DFT results

Compound, System, Functional, Result
the product complex of the gas-phase protolysis Hf(N(CH3)2)3Cp + N2H4 → Hf(N(CH3)2)2(NH2NH)Cp + HN(CH3)2, singlet, ωB97X-D3(BJ), H–N distance (bond formed in the reaction) 1.02 Å; hydrogen-nitrogen bond order from Mayer analysis for the bond that the reaction forms 0.94
formation of Cr(NH₂O)(OH)Cl₂ from CrO₂Cl₂ and NH₃ via gas-phase addition, -, ωB97X-D3(BJ), H···N separation in the product after cleavage of this bond 3.66 Å; Mayer's bond order for the ruptured hydrogen-nitrogen bond in the reaction product 0.00; d(H–O) of the new bond in the product 0.97 Å; Mayer bond index for the H-O bond formed in the product 0.92; d(N–O) of the new bond in the product 1.39 Å; Mayer bond index for the N-O bond formed in the product 0.97